With GGA-PBEsol, we obtain for the vacancy–nitrogen complex (V_Si–N_i) in zirconium disilicide (space group Cmcm) (vacancy on the 4c Si site whose nearest neighbor is Si at 2.39 Å, in a hole beside the vacant site) (remark: not checked against measurements) a formation energy relative to that of off-center N on Si's site, at the 4c Si site whose nearest neighbor is Si at 2.39 Å of -0.09 eV, a defect formation energy relative to the lowest-energy N site at the Zr-rich limit where a native defect becomes spontaneous of 0.00 eV, a defect formation energy relative to the lowest-energy N site at the Si-rich limit where a native defect becomes spontaneous of 2.37 eV and a defect formation energy relative to the lowest-energy N site, with chemical potentials halfway between their extremes of 0.13 eV.